| crystal | space group | theory | calculated energy gap, corrected for any spin-orbit coupling, minus the depth of the self-trapped electron state below the CBM [eV] |
|---|---|---|---|
| ZnAlVO5 | Pnnm | derived from HSE06, and from the study of self-trapping (r2SCAN, with the carrier's self-interaction removed), with any spin-orbit correction | 2.04 |